Computed values

| Crystal | Symmetry | Theory | Remark | Energy relative to the Immm phase [meV/atom] |
|---|---|---|---|---|
| Mg$_{2}$Au$_{2}$Ga | P4/mbm | rev-vdW-DF2 | doubtful: it includes the strain energy of another functional's geometry | -15.80 |
| Ti3Mo | Imma | PET-MAD-S 1.6 (machine-learned potential) | doubtful: it relaxed to a cell whose proportions differ from the given one's by over 8% | 98.75 |
| Cu$_{4}$Al$_{3}$ | R3 | AM05 | doubtful: it includes the strain energy of another functional's geometry | 30.92 |
| AlNb$_{2}$Mo | Fm$\bar{3}$m | HSE06 | doubtful: it includes the strain energy of another functional's geometry | 35.54 |
| Hg$_{2}$Pt$_{2}$Ga | P4/mbm | vdW-DF2 | doubtful: it includes the strain energy of another functional's geometry | 80.49 |
| AuIF$_{6}$ | Fm$\bar{3}$m | HSE06 | doubtful: it includes the strain energy of another functional's geometry | -0.12 |
| Au$_{3}$Ga | Pnma | r2SCAN | doubtful: it includes the strain energy of another functional's geometry | -31.38 |
| Ti$_{3}$Ru | P4/mmm | WC | doubtful: it includes the strain energy of another functional's geometry | 45.32 |
| AuLi$_{2}$ | Pnma | HSE06 | doubtful: it includes the strain energy of another functional's geometry | 5.76 |
| TiTa$_{2}$Mo | P4/mmm | WC | doubtful: it includes the strain energy of another functional's geometry | 11.06 |
| Pb$_{2}$SnS$_{3}$ | Pmmn | WC | doubtful: it includes the strain energy of another functional's geometry | 1.64 |
| K$_{2}$PdS$_{2}$ | Cmc2$_{1}$ | HSE06 | doubtful: it includes the strain energy of another functional's geometry | 14.29 |